Q: What does r²SCAN+rVV10 give for the reaction OH* + aniline → NHPh* + H2O (surface group's replacement) on hydroxylated cubic bixbyite Y2O3(111) with 3.1 bridging OH groups per nm² (1.94 nm² surface cell) (remark: the product isn't quite the equation's)?
A: The r(Y-N), bond formed, in the product geometry is 2.37 Å.